compound & space group & case & theory & remark & result \\
\hline
trigonal U₂O₂Se & P3̄m1, No. 164 & - & r²SCAN & - & volume 18.8 Å³/atom \\
tetragonal Hf₂MoTl & P4/mmm, No. 123 & (001) slab & r²SCAN & on the Hf side of (001), next to Hf & barrier to splitting adsorbed NH3 in r2SCAN 0.75 eV; transition-state energy for splitting NH3 in r2SCAN -0.265 eV \\
hexagonal La₇Ni₃ & P6₃mc, No. 186 & (101̄0) slab & the study of adsorption in BEEF-vdW (on RPBE's structures) & - & spread of the adsorption energy of H over BEEF-vdW's ensemble 0.11 eV; spread of the adsorption energy of CO over BEEF-vdW's ensemble 0.39 eV; spread of the adsorption energy of H less that of CO over BEEF-vdW's ensemble 0.29 eV \\
tetragonal SrMg₂₄Zn₃Ni₄O₃₂ & I4/mmm, No. 139 & - & r2SCAN+U & - & volume 9.6 Å³/atom \\
triclinic K₂SnTe₃ & P1̄, No. 2 & - & derived from HSE06, and from the study of self-trapping (r2SCAN, with the carrier's self-interaction removed), with any spin-orbit correction & - & calculated band gap, with any spin-orbit shift, less the depth of the self-trapped hole's level 0.59 eV \\
triclinic Ni₆O₇ & P1̄, No. 2 & - & r2SCAN+U & - & net moment 0.00 μB/atom \\
monoclinic Cu₂ZrTe₃ & C2/m, No. 12 & (201̄) slab & RPBE & - & adsorption energy of H by RPBE 0.975 eV; adsorption energy of CO by RPBE -0.53 eV; adsorption energy of H less that of CO by RPBE 1.51 eV \\
tetragonal Hf₃TiO₈ & I4̄2m, No. 121 & - & HSE & - & calculated least direct gap 5.41 eV; density 9.05 g/cm³; energy above competing phases 44 meV/atom \\
orthorhombic Al₂GeTe & Pmc2₁, No. 26 & - & r2SCAN+rVV10 & - & energy of formation -0.24 eV/atom \\
BiCu16Ga15Te16S16 & P1 & - & r2SCANh & - & net moment 0.00 μB/atom \\
monoclinic ZrSeS₂ & P2₁/m, No. 11 & - & HSE & - & calculated least direct gap 1.25 eV; calculated band gap with spin-orbit coupling 1.14 eV \\
hexagonal AlTi₆GeN₄ & P6̄m2, No. 187 & no spin & r²SCAN & - & density 5.23 g/cm³; cohesive energy 6.07 eV/atom; states at Fermi level 0.386 per eV per atom \\
Bi4Te3S3 & Cm & - & optB86b-vdW & - & energy of formation -0.32 eV/atom \\
K2TiS3 & C2/c & - & HSE & - & calculated least direct gap 2.16 eV \\
hexagonal ZnTe & P6₄22, No. 181 & Agᵢ defect & the study of a defect (r2SCAN+rVV10, against HSE06's band edges) & - & defect's formation energy in mid-gap, under the growth that favours it 1.03 eV; interstitial's formation energy in mid-gap, from its element 1.03 eV \\
Zr2GeTe & P63/mmc & - & r2SCAN+rVV10 & - & density 7.07 g/cm³; energy above competing phases -26 meV/atom; cohesive energy 5.67 eV/atom; states at Fermi level 0.28 per eV per atom \\
cubic Ca₄₈Ge₇MoO₆₄ & Fm3̄m, No. 225 & - & r²SCAN & - & calculated band gap 0.73 eV \\
orthorhombic Y₂Ni₂In & Cmmm, No. 65 & - & r2SCAN+rVV10 & - & net moment 0.00 μB/atom \\
triclinic Ba₄VN₄ & P1̄, No. 2 & (110) slab & r2SCAN+rVV10 & perhaps lowered by a distortion & surface energy 0.59 J/m2 \\
CaGdTh(PO4)3 & P1 & - & r²SCAN & - & volume 11.9 Å³/atom \\
orthorhombic SrLaAgS₃ & Pnma, No. 62 & - & r²SCAN & - & shear modulus 29 GPa; Young's modulus 76 GPa \\
orthorhombic Zr₄AlN₂ & Cmcm, No. 63 & - & r2SCAN+rVV10 & - & net moment 0.00 μB/atom \\
orthorhombic YF3 & Pnma & start: r²SCAN, carriers: electrons & G0W0@r2SCAN & - & electron mass by G0W0, in the lightest direction 0.75 mₑ; electron mass by G0W0, in the heaviest direction 0.98 mₑ; assured density-of-states mass of the electrons by G0W0 0.78 mₑ; complexity factor of the electrons by G0W0 0.9; assured complexity factor of the electrons by G0W0 0.9 \\
orthorhombic La₃VO₆ & Cmc2₁, No. 36 & - & r2SCAN+U+rVV10 & - & bulk modulus 125 GPa \\